First-principles data

Q: What does HSE06 on r2SCAN geometries give for an O atom (bonded to 2 In and 1 Ga; 3.06 Å from the defect) at interstitial H (charge -1; as a hydroxyl; nearest metals Ga at 2.5 Å, Ga at 2.6 Å, In at 2.6 Å, Ga at 2.8 Å and In at 2.8 Å) in amorphous ternary oxide containing indium and gallium in a mole ratio of 1 to 2 (remark: such values missed their lab check; a learned potential made the glass; metals trap two of the electrons, and in HSE06 such forms are almost never as stable as charge +1; includes a lasting rearrangement of the glass)?
A: The quadrupole coupling C_Q of ¹⁷O is 6.40 MHz.